First-principles data

According to DFT (LDA), VNbO₄ (Cmmm, #65) has an average DOS within approximately ±0.2 eV of the Fermi level of 0.638 states/eV per atom, a spin polarization ratio near the Fermi energy of 81.51 % and a largest local magnetic moment (spin contribution) of 1.486 μ_B.